Simulation summary

formula; symmetry; system; theory; result
As4GeS8; F-43m, cubic; under 3 GPa pressure; r²SCAN; median energy of the optical transitions 3.889 eV
PbSe; I4/mmm; -; r²SCAN+rVV10; median energy of the optical transitions 3.091 eV
Cu2ZnSnS4; Pmn21; at 8 GPa; GGA-PBEsol; median energy of the optical transitions 4.420 eV
SeO2; Pmc2_1, orthorhombic; (100) biaxial strain, ε = +0.75%; r²SCAN+D3(BJ); "median energy of the optical transitions 7.236 eV; energy relative to the unstrained cell -0.008 meV/atom; mean in-plane stress, positive in tension 0.431 GPa"
InGaB2As4; Cm, monoclinic; under 10 GPa pressure; r²SCAN-L; median energy of the optical transitions 4.370 eV
Cs5AuO2Se; P4/mmm; on the lattice of Cs5AuO2Te; r²SCAN; median energy of the optical transitions 6.247 eV
cubic perovskite KNbO3; -; under uniaxial strain of -1% in the [001] direction; HSE06+BSE; median energy of the optical transitions 5.330 eV
Li2CuSbS4; Pc, monoclinic; +2% biaxial strain parallel to (001), zero out-of-plane strain; Hartree-Fock; median energy of the optical transitions 14.12 eV